Compound & Symmetry & Case & Functional & Remark & Result \\
\hline
Si$_{2}$N$_{2}$O in non-crystalline form & - & one Kr atom, at one cell's bottleneck, in a ring of 5 Si, 4 N and 1 O atoms, centred 2.04 Å from the nearest atom of the undisturbed glass, closest contact Kr to Si 2.46 Å, at the transition state & r²SCAN+rVV10 & a learned potential made the glass & net charge on the Kr atom by Bader partitioning -0.05 e; maximum displacement d$_{max}$ of any glass atom 0.56 Å; energy cost of deforming the glass 1.88 eV \\
anti-aligned MgCl$_{2}$-on-H-MoTe$_{2}$ bilayer in the AbA BaC registry & - & sites lettered from the bottom, anions in capitals, strained to a common lattice & HSE06 on r²SCAN+rVV10 geometries & not checked against measurements & VBM energy at K with the top-side vacuum level set to zero -5.111 eV; layer 1 contribution to the VBM (layers counted from the bottom) 100 %; layer 2 contribution to the VBM (layers counted from the bottom) 0.00 %; conduction band minimum at K relative to the top vacuum level -3.662 eV; share of the CBM partial charge density in layer 1 from the bottom 100 %; share of the CBM partial charge density in layer 2 from the bottom 0.00 % \\
periodic (001) heterostructure of rutile-structured TiO$_{2}$ and GeO$_{2}$ & - & 1 and 1 cation planes in turn, stress-free, space group Cmmm, the ideal rutile cell's axes a ≤ b, single domain at 0 K and fixed strain & PBEsol & the same calculation in r2SCAN+rVV10 missed its lab check; undoped rutile TiO2 comes out much too soft & avg. static dielectric constant κ 81.3; static ε$_{r}$ normal to the layers 179; static dielectric constant along a 32.4; static dielectric constant along b 32.4; static relative permittivity along the c axis 179 \\
bare Mo(110) & - & reaction Ru(tmm)(CO)3 → C7H5O3Ru* + H* (by C-H scission; Ru(tmm)(CO)3 = tricarbonyl(trimethylenemethane)ruthenium) at a full inhibitor layer of bis(dimethylamino)dimethylsilane (bound by SiMe2(NMe2)2 → SiC6H17N2* + ½ H2; 2.0 per nm²), 1.54 nm² cell, gas at 10 Pa & transition-state theory on optB88-vdW//r²SCAN+rVV10 & not checked against measurements; an unconfirmed saddle; the inhibitors move aside, over an unknown barrier; with estimated vibrations & log10 of the forward rate constant from the adsorbed state (s⁻¹) at 250 °C 11.4; log10 of the reverse rate constant in s⁻¹ at 250 °C 9.4; log10 of the reaction probability per impingement at T = 250 °C -1.5 \\
a-SiO$_{2}$ with a surface OH coverage of 4.1 per nm² & - & bis(ethylcyclopentadienyl)ruthenium adsorbed on a full inhibitor layer of acetic acid (bound by AcOH + OH* → C2H3O2* + H2O; 3.4 per nm²), less one molecule per cell,, 1.45 nm² cell & ωB97M-V//r²SCAN+rVV10 & not checked against measurements; one patch of a glass that a learned potential made; the slab has a lower form & E$_{ads}$ of the molecule (negative = bound) -0.85 eV \\
Ta & Im-3m & Ga on Ta's site at the top of the slip by 1/2[1-11] on (110) & PBEsol on r²SCAN geometries & not checked against measurements & ΔE$_{seg}$ (site adjacent to the fault plane, nearest position, negative = segregation favored) -0.155 eV \\
B-O$_{5}$Ta$_{2}$ & - & N at an interstitial site & r²SCAN with HSE06 band edges & a lower state may be missing; the host's gap is unsure & (-/0) acceptor level above the valence band 2.92 eV; (-/0) acceptor level below the conduction band 1.82 eV; (3-/-) transition level above the valence band 3.58 eV; (3-/-) transition level below the conduction band 1.16 eV \\
non-crystalline In–Ga–Zn oxide with [In]:[Ga]:[Zn] = 2:3:1 & - & In atom (neighbours O at 2.11, 2.12, 2.14, 2.17 and 2.27 Å; nearest metal Ga at 3.04 Å; 2.3 Å from the defect) at an O vacancy (charge +1; the missing O was bonded to 1 In, 2 Ga and 1 Zn; nearest metals Ga at 1.8 Å, Ga at 2.3 Å, In at 2.3 Å, Zn at 2.8 Å and Ga at 3.4 Å) & LAK on r²SCAN geometries & a learned potential made the glass; this form is never the stable one in HSE06 & local s spin magnetization inside the PAW sphere 0.020 electrons; p contribution to the atom's net spin in its projector augmented-wave (PAW) sphere 0.027 electrons; n$_{d}$↑ − n$_{d}$↓ in the atom's PAW sphere 0.011 electrons \\
HfCp(NMe2)3 adsorbed on TiN(111), with a full layer of O in the places of the next N & - & coverage 0.68 per nm², intact & r²SCAN+rVV10 & an idealized termination; a bond of the surface opens & closest bonding distance of adsorbate N to surface Ti 2.04 Å; largest Hf-N bond length change upon adsorption 0.243 Å; largest Hf-C bond length change upon adsorption -0.092 Å; largest C-N bond length change upon adsorption 0.046 Å \\
clean Si-Co-Si trilayer-terminated CoSi$_{2}$(111) & - & surface Si atom (bonded to 2 Co and 2 Si, and to C of the adsorbate; level with the adsorbate-free surface's top heavy atom; one of 2 alike) beside intact adsorbed CF, coverage 0.91 per nm² & r²SCAN on r²SCAN+rVV10 geometries & at best metastable, as a reacted form is lower; a bond of the surface opens & Bader charge on Si in the ground state 0.73 e; Bader charge of Si with the core hole (hole charge included) -0.22 e \\
cubic Cu & Fm$\bar{3}$m, #225 & under a constant hydrostatic pressure of 4 GPa, in tension along [100], other stresses relaxed, stress and strain counted from the hydrostatic state & r2SCAN & past the first instability in r2SCAN & separation of the neighboring copper atoms pulled apart most under tensile loading to 10% strain 2.597 Å; separation of the neighboring copper atoms pulled apart most under tensile loading to 12.5% strain 2.623 Å; separation of the neighboring copper atoms pulled apart most under tensile loading to 15% strain 2.652 Å; separation of the neighboring copper atoms pulled apart most under tensile loading to 17.5% strain 2.682 Å; separation of the neighboring copper atoms pulled apart most under tensile loading to 20% strain 2.712 Å; separation of the neighboring copper atoms pulled apart most under tensile loading to 22.5% strain 2.744 Å \\
fluorinated ($\bar{1}$11) facet of m-HfO$_{2}$ carrying 18.3 F per nm² & - & one impact of a neutral 25 eV H atom, incident along the normal, on a line that passes 1.14 Å from F 1.0 Å above the top and 1.30 Å from Hf 0.5 Å below the top, slab at 0 K, depths below the host's highest atom, negative above it & r²SCAN molecular dynamics & one trajectory, not a mean & slab kinetic energy at 5.7 fs 0.04 eV; slab kinetic energy at 6.7 fs 0.07 eV; slab kinetic energy at 14.8 fs 0.30 eV; slab kinetic energy at 25.5 fs 1.07 eV; slab kinetic energy at 30.4 fs 1.26 eV; slab kinetic energy at 34.3 fs 2.60 eV \\